Calculated properties

With MACE-MPA-0 (machine-learned potential), we obtain for SrHfO3 in Cmcm a volume of 13.9 Å³/atom.

With HSE12s, we obtain for Mn₂Ni₃Ge in No. 194 a calculated band gap of 0.00 eV.

With PET-OMAD-S (machine-learned potential), we obtain for CdMoN₂ in No. 186 a bulk modulus of 209 GPa.

With HSE06, we obtain for Ba₆Ni₅O₁₅ in No. 155 a calculated band gap of 2.49 eV.

Calculations on SrS3 in P-421m with MACE-MPA-0 (machine-learned potential) yield a lowest optical phonon at the zone centre (negative if imaginary) of 51.27 cm⁻¹.

Calculations on BaPbO₂ in No. 123 with HISS yield a bulk modulus of 92 GPa.

With OFR2, we obtain for V₂NiRu₇Si₆ in No. 42 (biaxial ε_∥ = -0.75%, (001) plane) a density of states within about 0.4 eV of the Fermi level of 0.546 states/eV per atom.

With PBEsol, we obtain for W2CoPt9 in P4/mmm a lowest optical phonon at the zone centre (negative if imaginary) of 61.80 cm⁻¹.

Calculations on Cu₂HgPbSeTe₃ in No. 8 with r2SCAN yield a density of 6.966 g/cm³, a mean distance to the nearest neighbour of 2.560 Å, a lattice constant a of 8.784 Å, a lattice constant b of 8.757 Å, a lattice constant c of 7.573 Å and a β of the conventional cell of 125.3 °.

Calculations on AsOFCl2 in P21/c (at 1 GPa) with r²SCAN+D3(BJ) yield a volume of 20.7 Å³/atom.

Calculations on Ag₂SiTe₃ in No. 8 with PBEsol yield a density of 5.851 g/cm³, a mean distance to the nearest neighbour of 2.594 Å, a lattice constant a of 7.826 Å, a lattice constant b of 12.92 Å, a lattice constant c of 7.531 Å and a β of the conventional cell of 110.9 °.

With PET-OMat-S (machine-learned potential), we obtain for RhCu11 in C2/m a volume of 12.1 Å³/atom.

Calculations on Ti₃Pd₂PtIn₃ in No. 189 (uniaxial [0001] strain of +3.6%) with PBEsol+DMFT yield a largest lasting moment of a d shell in the paramagnet of 0.435 μB, a largest instantaneous moment of a d shell of 1.677 μB and a mass enhancement of the quasiparticles of 1.450.

With EV93, we obtain for C8H6Cl4 in P-1 (remark: doubtful) a mean electron mass of 2.96 m_e.

Calculations on Ti₃NbCu₂ in No. 123 (under biaxial strain of +2.4% in the (100) plane, other dimensions fixed) with PBEsol yield a density of states within about 0.2 eV of the Fermi level of 1.557 states/eV per atom and a mean in-plane stress, positive in tension of 5.686 GPa.

Calculations on BaIrSiO₆ in No. 149 with LDA yield a net moment of 0.08 μB/atom.

Calculations on Hf₂ZrTiO₈ in No. 111 (biaxial ε_∥ = -0.5%, (001) plane) with MACE-MPA-0 (machine-learned potential) yield a volume of 11.0 Å³/atom.

With r²SCAN+D3(BJ), we obtain for C₁₄H₉I in No. 62 (at 3 GPa) a longest distance from H to its first shell of neighbours of 1.083 Å and a change in volume of -13.18 %.

Calculations on SrCaO₄ in No. 12 with r2SCAN yield a calculated smallest direct gap of 2.825 eV.

Calculations on Ta₂VRu₃ in No. 194 with MACE-MPA-0 (machine-learned potential) yield an elastic constant C44 of 45.76 GPa, a Poisson's ratio (Hill average) of 0.384, a longitudinal speed of sound in a polycrystal of 5.284 km/s, a transverse speed of sound in a polycrystal of 2.295 km/s and an elastic Debye temperature of 311.4 K.

Calculations on B₄P₃As in No. 156 (+3.6% shear deformation between [112̄0] and [11̄00]) with GFN1-xTB (tight binding) yield a calculated smallest direct gap of 2.257 eV.

With WC, we obtain for SrVS₃ in No. 221 (in the SrSiS₃ lattice) a density of states within about 0.2 eV of the Fermi level of 0.577 states/eV per atom and a largest spin moment on one atom of 0.000 μB.

Calculations on CH₃SiNO in No. 62 (biaxial ε_∥ = -2%, (001) plane) with r2SCAN yield a calculated band gap of 6.23 eV.

With HSE06+D3(BJ), we obtain for C₂H₇N₃S₂ in No. 2 a calculated band gap of 2.55 eV.

With LAK, we obtain for LaCuO₃ in No. 167 (uniaxial [112̄0] strain of -1%) a density of states within about 0.2 eV of the Fermi level of 0.241 states/eV per atom.

With vdW-DF3-opt1, we obtain for Ca₅Ir₃S₁₂ in No. 189 a density of states within about 0.4 eV of the Fermi level of 0.669 states/eV per atom.

Calculations on C₂H₆I₅SeTa in No. 36 with LDA (remark: doubtful) yield a mean electron mass of 1.68 m_e.

Calculations on NaF5 in I41/amd with r2SCAN yield a volume of 12.9 Å³/atom.

With SevenNet-0 (machine-learned potential), we obtain for PtNi₆Au in No. 123 (biaxial ε_∥ = -2.25%, (001) plane) an energy relative to the unstrained cell of 5.941 meV/atom and a mean in-plane stress, positive in tension of -3.660 GPa.

With HSE06, we obtain for Ti₃Co₄Pt in No. 166 a density of states within about 0.2 eV of the Fermi level of 0.448 states/eV per atom, a shear modulus (Hill average) of 81.00 GPa, a Young's modulus (Hill average) of 216.8 GPa, an elastic constant C11 of 367.1 GPa, an elastic constant C12 of 175.8 GPa and an elastic constant C13 of 142.0 GPa.

With PET-OMat-S (machine-learned potential), we obtain for Ti₃WCoAl₅ in No. 99 a lowest optical phonon at the zone centre (negative if imaginary) of 60.07 cm⁻¹.

With PBEsol, we obtain for ZrV2S in Cmcm (remark: without LO-TO splitting) a top optical phonon of 437 cm-1.